formula & space group & method & remark & formation energy referenced to the Pnma phases of CaAgSb and CaAgBi [meV per atom] \\
\hline
Ca$_{4}$Ag$_{4}$BiSb$_{3}$ & Pm & TM & doubtful: it includes the strain energy of another functional's geometry & 1.892 \\
Ca2Ag2BiSb & Pmc21 & DFT (r2SCAN) & - & 1.820 \\